N solute at the Σ9 (114)[1-10] STGB in fcc Ir, interstitial, 0.8 solute atoms per nm² by LAK + Landauer transport (remark: the same calculation in r2SCAN missed its lab check on pure metals' clean boundaries; a lower structure may exist; may not be converged) -> ΔγGB (specific resistance change from the clean GB) 0.002 fΩ m², area-normalized resistance 0.571 fΩ m², electron reflection coefficient R (mean) 53.5 %, Landauer–Büttiker conductance per unit area 0.9362 ×10¹⁵ S/m²